{"formula": "calcium peroxide", "sg": "Pna21, no. 33", "case": "-1% biaxial strain in the (001) plane", "xc": "DFT-r2SCAN", "static dielectric constant": 8.7}
{"formula": "BaCdOPo", "sg": "P63mc, no. 186", "case": "+1.5% biaxial strain in the (10-10) plane", "xc": "DFT-PBEsol", "remark": "doubtful", "static dielectric constant": 14.8}
{"formula": "Sc2S2Te", "sg": "P-3m1, no. 164", "xc": "DFT-PBEsol", "remark": "doubtful", "static dielectric constant": 25.4}
{"formula": "Zr2TaNb5O12", "sg": "P1", "xc": "DFT-r2SCAN", "static dielectric constant": 13.9}
{"formula": "Cd2HgZnS4", "sg": "P3m1, no. 156", "xc": "DFT-PBEsol", "remark": "doubtful", "static dielectric constant": 12.1}
{"formula": "ScNaSe2", "sg": "R3m, no. 160", "xc": "DFT-r2SCAN", "static dielectric constant": 13.1}
{"formula": "BaF2", "sg": "P-62m", "xc": "DFT-PBEsol", "static dielectric constant": 13.3, "lab value": "BaF2 (fluorite, Fm-3m): static permittivity = 7.33"}
{"formula": "Sr4N2HI", "sg": "R-3m, no. 166", "case": "on the lattice of Ba4N2HI", "xc": "DFT-r2SCAN", "static dielectric constant": 42.1}